First-principles data

Formula, Case, Method, Remark, Result
clean Si(001)-2×1, "band of the Ge-H stretch of GeH bonded to three Si (one mode per cell) at the reacting site after the step GeH4(g) → GeH3* + H* (at neighbouring atoms of two dimers in one row (bare Ge and bare Ge)), 2.4 nm² cell", rev-vdW-DF2, the product may have lower forms, average length of the bonds undergoing the stretching vibration 1.558 angstrom
a-SiO2 terminated by OH at an areal density of 4.1 nm⁻², "band of the symmetric Si-O stretch of O bonded to C and Si (mixed with the skeletal bend at Si bonded to C and three O; Si-C stretch of CH2 bonded to C and Si; one mode per cell) at the reacting site after the step O-H* + Si(nPr)(OMe)3 → O-Si(nPr)(OMe)2* + MeOH, cell covering 1.5 square nanometres", r2SCAN+rVV10, "one small patch, and a learned potential made the glass; the product may have lower forms", average length of the bonds undergoing the stretching vibration 1.639 angstrom; Cartesian force constant of the bonded pair projected onto the bond axis 23.8 eV/Å²; participation of the named motion in the band 25 %
β-Si3N4(0001) with 6.0 NH2 and 6.0 NH per nm², "band of the Mo-N stretch of NH2 bonded to Mo (one mode per cell) at the reacting site after the step N-MoF5* + NH3 → N-MoF4(NH2)* + HF (earlier: MoF6 binds at N-H and loses F as HF; one surface proton had also moved), 1.5 nm² cell", r2SCAN+rVV10, the product may have lower forms, average length of the bonds undergoing the stretching vibration 1.933 angstrom; Cartesian force constant of the bonded pair projected onto the bond axis 20.1 eV/Å²
clean Si0.5Ge0.5(001)-2×1, "band of the Si-H stretch of SiH3 bonded to Si (one mode per cell) at the reacting site after the step SiH4(g) → SiH3* + H* (at the two atoms of one dimer (bare Si and bare Si)), 2.5 nm² cell", GGA-PBEsol, the product may have lower forms, average length of the bonds undergoing the stretching vibration 1.500 angstrom